a 4-atom Al cluster on bare rutile TiO2(110), unreacted with the surface | PBEsol (remark: the same calculation in r2SCAN+rVV10 missed its lab check; an atom lies within the surface; the lowest form lies wholly beneath the top layer; the two forms lie at unlike depths, so it's no preference of shape; depends on the slab's thickness) | energy of the heaped or upright form less the flat-lying form 3.12 eV